DFT results

Mg2Zn3S2Te3 [R3m, rhombohedral], uniaxial strain ε = -2% along [1-100]
functional: PET-MAD-S 1.6 (machine-learned potential)
strain energy Es: 1.845 meV per atom
uniaxial stress (+ tensile, − compressive): -1.150 GPa

molybdenum digermanide [P6222, hexagonal], biaxially strained by +1.5% in the (0001) plane, cell otherwise fixed
functional: r2SCAN+D3(BJ)-ATM
strain energy Es: 7.986 meV per atom
half-trace of the in-plane stress tensor (compression negative): 5.472 GPa

Hf5Al2N3 [R-3m, rhombohedral], uniaxial strain ε = -1% along [11-20]
functional: PET-MAD-S 1.6 (machine-learned potential)
strain energy Es: 1.265 meV per atom
uniaxial stress (+ tensile, − compressive): -2.711 GPa

CoPtPdNi5 [P4/mmm, tetragonal], uniaxial strain ∥ [110]: +1%, transverse dimensions constant
functional: SevenNet-l3i5 (machine-learned potential)
strain energy Es: 1.112 meV per atom
uniaxial stress (+ tensile, − compressive): 2.880 GPa